DFT results

formula & system & method & upward displacement of the SiH after 5.9 fs [angstrom] & upward displacement of the SiH after 12.59 fs [angstrom] & upward displacement of the SiH after 21.03 fs [angstrom] & upward displacement of the SiH after 34.53 fs [angstrom] & upward displacement of the SiH after 54.03 fs [angstrom] & upward displacement of the SiH after 76.53 fs [angstrom] \\
\hline
(0001) surface of 4H-SiC with every top-layer Si capped by a single H & recoil ejection of SiH from the surface, 0.98 nm² cell, 0 K, one simulation of a 13.21 eV kick along the outward normal to the whole SiH unit, which is anchored by 3 Si-C bonds and whose Si sits 1.49 Å below the top atom & r2SCAN molecular dynamics & 0.54 & 1.06 & 1.54 & 2.02 & 2.51 & 3.01 \\